Calculated properties

crystal  symmetry  system  functional  result
Y2Ge3  Immm  -  r²SCAN, for the best-conducting or the mean polarisation  lowest plasmon energy for the most conductive or the average polarisation 15.19 eV
barium hafnium selenide (BaHfSe3)  No. 194  (11-20) slab  r²SCAN+rVV10  surface formation energy 0.5 J/m²
lithium metaborate (LiBO2)  No. 62  (011) slab  r2SCAN  ionisation energy 6.5 eV
CsRbCd2MnTe4  No. 46  -  r²SCAN+rVV10  shear elastic modulus 10 GPa; Young's modulus E 26 GPa